Computed values

Sulfur-site phosphorus (3-fold site) in Bi<sub>3</sub>S<sub>4</sub> (R-3m) (substitution level 1/16) was studied in rVV10, where its density of states within about 0.4 eV of the Fermi energy equals 0.323 states/eV per atom.
Titanium-site yttrium (8-fold site) in hexagonal Ti<sub>5</sub>Si<sub>3</sub> (substitution level 1/20) was studied in PBEsol, where its density of states within about 0.4 eV of the Fermi energy equals 0.735 states/eV per atom.
Within HSE06, CsKHf<sub>2</sub>Te<sub>4</sub> (Pm) is found to have a density of states within about 0.4 eV of the Fermi energy of 0.400 states/eV per atom and an enthalpy of mixing ΔH<sub>mix</sub> from the R3m end members KHfTe<sub>2</sub> and CsHfTe<sub>2</sub> of 9.998 meV/atom.
Within HSEsol, copper-site zinc in Ag<sub>3</sub>CuCo<sub>2</sub>Sn<sub>2</sub> (R-3m) (substitution level 1/4) is found to have a density of states within about 0.4 eV of the Fermi energy of 0.239 states/eV per atom.
Within LDA, Y3ZnN (Cmcm) is found to have a density of states within about 0.4 eV of the Fermi energy of 0.856 states/eV per atom.
Within PBEsol+D3, Zn6InGa8 (R-3) (remark: doubtful) is found to have a density of states within about 0.4 eV of the Fermi energy of 0.360 states/eV per atom.
Within HSE06, a neutral vacant hafnium site in HfZrNb<sub>2</sub>N<sub>4</sub> (P3m1) (32 atoms per supercell) is found to have a density of states within about 0.4 eV of the Fermi energy of 0.239 states/eV per atom.
Germanium-site bismuth (site 2 of 6) in Ge<sub>6</sub>Si<sub>5</sub>C (Pm) (substitution level 1/12) was studied in LDA, where its density of states within about 0.4 eV of the Fermi energy equals 0.144 states/eV per atom.
A neutral chromium-on-silicon antisite in Cr<sub>5</sub>MnSi<sub>2</sub> (P-4m2) (32 atoms per supercell) was studied in SG4, where its density of states within about 0.4 eV of the Fermi energy equals 0.849 states/eV per atom.
Within r2SCAN, Sr<sub>2</sub>MgAu<sub>4</sub>Si<sub>3</sub> (P-4m2) is found to have a density of states within about 0.4 eV of the Fermi energy of 0.358 states/eV per atom.
Within r2SCAN, Ta substituting for Ti (site 1 of 2) in HfZrTi2Si8 (Pm) (1 in 4) is found to have a density of states within about 0.4 eV of the Fermi energy of 0.311 states/eV per atom.
Ca2Ru2O7 (I41/amd) was studied in LDA, where its density of states within about 0.4 eV of the Fermi energy equals 0.674 states/eV per atom.
A neutral tellurium-on-scandium antisite (site 2 of 2) in Sc<sub>6</sub>As<sub>5</sub>Te (C2/m) (36 atoms per supercell) was studied in HSE06, where its density of states within about 0.4 eV of the Fermi energy equals 0.235 states/eV per atom.
A neutral N interstitial in TaTi2C2Si (P-3m1) (48-atom cell) was studied in r²SCAN+SOC, where its density of states within about 0.4 eV of the Fermi energy equals 0.266 states/eV per atom.
Within HISS, Y<sub>4</sub>GeBiSe<sub>2</sub> (P2/m) is found to have a density of states within about 0.4 eV of the Fermi energy of 0.231 states/eV per atom.
Within r²SCAN+SOC, molybdenum-site chromium (8-fold site) in Ta<sub>4</sub>W<sub>2</sub>Mo<sub>3</sub> (P-3m1) (substitution level 1/12) is found to have a density of states within about 0.4 eV of the Fermi energy of 0.620 states/eV per atom.
Within PBEsol, platinum-site aluminum in Pt<sub>2</sub>In<sub>3</sub> (P-3m1) (substitution level 1/12) is found to have a density of states within about 0.4 eV of the Fermi energy of 0.258 states/eV per atom.
Within r2SCAN, La<sub>2</sub>MnPt<sub>4</sub>Si<sub>3</sub> (P-4m2) (remark: not the ground state) is found to have a density of states within about 0.4 eV of the Fermi energy of 0.545 states/eV per atom, a spin polarization ratio near the Fermi energy of -8.15 % and a maximum local spin moment of 4.008 Bohr magnetons.
Within HSE06, a neutral zirconium-on-lead antisite in Zr<sub>5</sub>Pb<sub>3</sub>Se (P6<sub>3</sub>/mcm) (36 atoms per supercell) is found to have a density of states within about 0.4 eV of the Fermi energy of 0.416 states/eV per atom.
Tantalum-site tungsten (14-fold site) in Ta<sub>2</sub>Se (P4/nmm) (substitution level 1/16) was studied in r2SCAN, where its density of states within about 0.4 eV of the Fermi energy equals 0.565 states/eV per atom.
Within r2SCAN, hexagonal TaB<sub>2</sub> is found to have a density of states within about 0.4 eV of the Fermi energy of 0.321 states/eV per atom.
Platinum-site indium in fct CoPt (with 25% indium) was studied in r2SCAN, where its density of states within about 0.4 eV of the Fermi energy equals 0.655 states/eV per atom, its spin polarization ratio near the Fermi energy equals -58.61 %, its total spin magnetic moment of the cell equals 8.625 Bohr magnetons and its maximum local spin moment equals 2.078 Bohr magnetons.
Hf substituting for Y in YNi5B2 (Immm) (1 in 4) was studied in HSE06, where its density of states within about 0.4 eV of the Fermi energy equals 0.327 states/eV per atom.
Within OFR2, Sc<sub>4</sub>Ir<sub>3</sub>Ni (I4/mmm) is found to have a density of states within about 0.4 eV of the Fermi energy of 0.435 states/eV per atom.
Within OFR2, B substituting for C (site 1 of 2) in Ti8C4N3O (R-3m) (1 in 8) is found to have a density of states within about 0.4 eV of the Fermi energy of 0.334 states/eV per atom.
A neutral germanium-on-gold antisite (4-fold site) in La<sub>2</sub>MnAu<sub>3</sub>Ge<sub>4</sub> (P-4m2) (30 atoms per supercell) was studied in r2SCAN, where its density of states within about 0.4 eV of the Fermi energy equals 0.406 states/eV per atom, its spin polarization ratio near the Fermi energy equals -19.98 %, its total spin magnetic moment of the cell equals 12.45 Bohr magnetons and its maximum local spin moment equals 4.056 Bohr magnetons.
A neutral platinum-on-selenium antisite in PtSeTe (P3m1) (27 atoms per supercell) was studied in rev-vdW-DF2, where its density of states within about 0.4 eV of the Fermi energy equals 0.327 states/eV per atom.
Within HSE06, indium-site lead in ScInMnSe<sub>3</sub> (Cmcm) (substitution level 1/6) (remark: not the ground state) is found to have a density of states within about 0.4 eV of the Fermi energy of 0.124 states/eV per atom, a spin polarization ratio near the Fermi energy of -96.62 %, a total spin magnetic moment of the cell of 29 Bohr magnetons and a maximum local spin moment of 4.302 Bohr magnetons.
Within HISS, a neutral rhodium interstitial in SrRh<sub>6</sub>SiAs<sub>3</sub> (P-6m2) (33 atoms per supercell) is found to have a density of states within about 0.4 eV of the Fermi energy of 0.272 states/eV per atom.
A neutral vacant titanium site (site 4 of 4) in Ti<sub>9</sub>ZnIn<sub>2</sub> (P4/mmm) (24 atoms per supercell) was studied in HSEsol, where its density of states within about 0.4 eV of the Fermi energy equals 0.889 states/eV per atom.
Within HISS, mercury-site gold in YHg<sub>3</sub> (P6<sub>3</sub>/mmc) (substitution level 1/18) is found to have a density of states within about 0.4 eV of the Fermi energy of 0.403 states/eV per atom.
Platinum-site aluminum in LaPtAs (P6<sub>3</sub>/mmc) (substitution level 1/8) was studied in LDA, where its density of states within about 0.4 eV of the Fermi energy equals 0.528 states/eV per atom.